Calculated properties

Crystal & Space group & Method & Net moment [μB per atom] \\
\hline
orthorhombic bismuth hafnium titanium oxide (Bi$_2$HfTiO$_7$) & Imma, #74 & HSE06 & 0.0 \\
trigonal calcium antimonide & P-3m1, #164 & r2SCANh & 0.0 \\